DFT (r2SCAN) predicts that MgPtSn2 [P21/m] has an electrons per atom (filled shells, Pt 5d) of 9.1, a band centre from the Fermi level (filled shells, Pt 5d) of -4.13 eV, an electrons per atom (filled shells, Sn 5s) of 1.5, a band centre from the Fermi level (filled shells, Sn 5s) of -7.80 eV, an electrons per atom (filled shells, Sn 5p) of 2.9 and a band centre from the Fermi level (filled shells, Sn 5p) of -4.02 eV. DFT (r2SCAN) gives LaYZn2In2 [P-3m1] an electrons per atom (filled shells, La 5d) of 2.3, a band centre from the Fermi level (filled shells, La 5d) of -1.62 eV, an electrons per atom (filled shells, La 4f) of 0.1, a band centre from the Fermi level (filled shells, La 4f) of -1.28 eV, an electrons per atom (filled shells, Y 4d) of 2.3 and a band centre from the Fermi level (filled shells, Y 4d) of -2.11 eV. DFT (r2SCAN) gives ScSnO2F [P4mm] an electrons per atom (filled shells, Sc 3d) of 1.1, a band centre from the valence band top (filled shells, Sc 3d) of -4.03 eV, an electrons per atom (filled shells, Sn 5s) of 1.6, a band centre from the valence band top (filled shells, Sn 5s) of -3.76 eV, an electrons per atom (filled shells, Sn 5p) of 1.1 and a band centre from the valence band top (filled shells, Sn 5p) of -3.13 eV. r2SCAN+U predicts that PuNiF6 [No. 148] has an electrons per atom (filled shells, Ni 3d) of 8.1, a band centre from the valence band top (filled shells, Ni 3d) of -1.69 eV, an electrons per atom (filled shells, Pu 6d) of 1.1, a band centre from the valence band top (filled shells, Pu 6d) of -3.77 eV, an electrons per atom (filled shells, Pu 5f) of 4.6 and a band centre from the valence band top (filled shells, Pu 5f) of -1.13 eV. DFT (r2SCAN) gives Ir2In9 [P21/c] an electrons per atom (filled shells, Ir 5d) of 8.1, a band centre from the Fermi level (filled shells, Ir 5d) of -2.93 eV, an electrons per atom (filled shells, In 5s) of 1.1, a band centre from the Fermi level (filled shells, In 5s) of -5.60 eV, an electrons per atom (filled shells, In 5p) of 1.9 and a band centre from the Fermi level (filled shells, In 5p) of -3.86 eV. DFT (r2SCAN) gives Pt5Rh6Co [No. 71] an electrons per atom (filled shells, Co 3d) of 7.5, a band centre from the Fermi level (filled shells, Co 3d) of -3.04 eV, an electrons per atom (filled shells, Rh 4d) of 8.2, a band centre from the Fermi level (filled shells, Rh 4d) of -2.84 eV, an electrons per atom (filled shells, Pt 5d) of 8.9 and a band centre from the Fermi level (filled shells, Pt 5d) of -3.83 eV. DFT (r2SCAN) gives Ni2BaAs2 [No. 15] an electrons per atom (filled shells, Ba 5p) of 6.0, a band centre from the Fermi level (filled shells, Ba 5p) of -13.55 eV, an electrons per atom (filled shells, Ni 3d) of 8.9, a band centre from the Fermi level (filled shells, Ni 3d) of -2.10 eV, an electrons per atom (filled shells, As 4s) of 1.7 and a band centre from the Fermi level (filled shells, As 4s) of -11.42 eV. DFT (r2SCAN) gives UTh3Sr3N8 [No. 166] an electrons per atom (filled shells, U 5f) of 2.6, a band centre from the valence band top (filled shells, U 5f) of -1.18 eV, an electrons per atom (filled shells, N 2p) of 4.1 and a band centre from the valence band top (filled shells, N 2p) of -1.59 eV. r2SCAN+rVV10 gives LaTiSb2 [P4/nmm] an electrons per atom (filled shells, La 5d) of 2.3, a band centre from the Fermi level (filled shells, La 5d) of -2.64 eV, an electrons per atom (filled shells, La 4f) of 0.2, a band centre from the Fermi level (filled shells, La 4f) of -1.88 eV, an electrons per atom (filled shells, Ti 3d) of 2.9 and a band centre from the Fermi level (filled shells, Ti 3d) of -1.58 eV. DFT (r2SCAN) predicts that Al3Mn4Nb2C3 [No. 15] has an electrons per atom (filled shells, C 2p) of 3.3 and a band centre from the Fermi level (filled shells, C 2p) of -4.87 eV. DFT (r2SCAN) predicts that CuRhZrHf [No. 216] has an electrons per atom (filled shells, Hf 5d) of 3.0, a band centre from the Fermi level (filled shells, Hf 5d) of -2.67 eV, an electrons per atom (filled shells, Zr 4d) of 3.1, a band centre from the Fermi level (filled shells, Zr 4d) of -2.57 eV, an electrons per atom (filled shells, Rh 4d) of 8.3 and a band centre from the Fermi level (filled shells, Rh 4d) of -3.32 eV. r2SCAN+rVV10 gives CaCl2·2H2O [No. 60] an electrons per atom (filled shells, O 2p) of 5.1, a band centre from the valence band top (filled shells, O 2p) of -3.43 eV, an electrons per atom (filled shells, H 1s) of 0.4, a band centre from the valence band top (filled shells, H 1s) of -6.36 eV, an electrons per atom (filled shells, Cl 3p) of 5.7 and a band centre from the valence band top (filled shells, Cl 3p) of -0.82 eV. DFT (r2SCAN) gives VBi25O40 [No. 5] an electrons per atom (filled shells, O 2p) of 5.0 and a band centre from the valence band top (filled shells, O 2p) of -2.80 eV. DFT (r2SCAN) predicts that PrSb5O12 [No. 166] has an electrons per atom (filled shells, Pr 5d) of 1.1, a band centre from the valence band top (filled shells, Pr 5d) of -2.51 eV, an electrons per atom (filled shells, Sb 5s) of 1.0, a band centre from the valence band top (filled shells, Sb 5s) of -6.42 eV, an electrons per atom (filled shells, Sb 5p) of 1.2 and a band centre from the valence band top (filled shells, Sb 5p) of -3.80 eV. DFT (r2SCAN) predicts that In6Ti5Sc [No. 71] has an electrons per atom (filled shells, Sc 3d) of 2.0, a band centre from the Fermi level (filled shells, Sc 3d) of -1.76 eV, an electrons per atom (filled shells, Ti 3d) of 2.9, a band centre from the Fermi level (filled shells, Ti 3d) of -1.49 eV, an electrons per atom (filled shells, In 5s) of 1.1 and a band centre from the Fermi level (filled shells, In 5s) of -6.34 eV. r2SCAN+rVV10 predicts that CeSr3Na2S6 [No. 12] has an electrons per atom (filled shells, Ce 5d) of 2.1, an electrons per atom (filled shells, Ce 4f) of 1.0, a band centre from the valence band top (filled shells, Ce 4f) of -0.52 eV, an electrons per atom (filled shells, S 3p) of 5.1 and a band centre from the valence band top (filled shells, S 3p) of -1.00 eV. r2SCAN+rVV10 predicts that Sn5CsCl11 [No. 12] has an electrons per atom (filled shells, Cs 5p) of 6.0, a band centre from the valence band top (filled shells, Cs 5p) of -7.61 eV, an electrons per atom (filled shells, Sn 5s) of 1.9, a band centre from the valence band top (filled shells, Sn 5s) of -4.68 eV, an electrons per atom (filled shells, Sn 5p) of 1.4 and an electrons per atom (filled shells, Cl 3p) of 5.5. DFT (r2SCAN) gives GaV3Nb2 [No. 194] an electrons per atom (filled shells, Nb 4d) of 4.3, a band centre from the Fermi level (filled shells, Nb 4d) of -1.69 eV, an electrons per atom (filled shells, V 3d) of 4.0, a band centre from the Fermi level (filled shells, V 3d) of -1.44 eV, an electrons per atom (filled shells, Ga 4s) of 1.1 and a band centre from the Fermi level (filled shells, Ga 4s) of -7.28 eV. r2SCAN+rVV10 gives Al4BaTe7 [No. 7] an electrons per atom (filled shells, Ba 5p) of 6.0, a band centre from the valence band top (filled shells, Ba 5p) of -13.47 eV, an electrons per atom (filled shells, Al 3p) of 1.8, an electrons per atom (filled shells, Te 5s) of 1.7, a band centre from the valence band top (filled shells, Te 5s) of -10.51 eV and an electrons per atom (filled shells, Te 5p) of 4.5. r2SCAN+rVV10 predicts that Ga3Y8Te4Se [No. 166] has an electrons per atom (filled shells, Te 5s) of 1.6, a band centre from the Fermi level (filled shells, Te 5s) of -12.14 eV, an electrons per atom (filled shells, Te 5p) of 4.5, a band centre from the Fermi level (filled shells, Te 5p) of -3.76 eV, an electrons per atom (filled shells, Se 4p) of 4.6 and a band centre from the Fermi level (filled shells, Se 4p) of -4.49 eV. DFT (r2SCAN) gives ZnBaCsF6 [No. 74] an electrons per atom (filled shells, Cs 5p) of 6.0, a band centre from the valence band top (filled shells, Cs 5p) of -4.55 eV, an electrons per atom (filled shells, Ba 5p) of 5.9, a band centre from the valence band top (filled shells, Ba 5p) of -8.63 eV, an electrons per atom (filled shells, Zn 3d) of 9.6 and a band centre from the valence band top (filled shells, Zn 3d) of -4.74 eV. DFT (r2SCAN) predicts that EuKCs2F6 [No. 225] has an electrons per atom (filled shells, Eu 4f) of 6.1, a band centre from the valence band top (filled shells, Eu 4f) of -0.60 eV, an electrons per atom (filled shells, F 2p) of 5.7 and a band centre from the valence band top (filled shells, F 2p) of -2.62 eV. r2SCAN+rVV10 predicts that GaSiTe4 [No. 82] has an electrons per atom (filled shells, Te 5p) of 4.2 and a band centre from the Fermi level (filled shells, Te 5p) of -2.33 eV. DFT (r2SCAN) predicts that Cr2RuN [R3m] has an electrons per atom (filled shells, Cr 3d) of 4.8, a band centre from the Fermi level (filled shells, Cr 3d) of -2.63 eV, an electrons per atom (filled shells, Ru 4d) of 7.2, a band centre from the Fermi level (filled shells, Ru 4d) of -2.76 eV, an electrons per atom (filled shells, N 2p) of 4.1 and a band centre from the Fermi level (filled shells, N 2p) of -5.92 eV.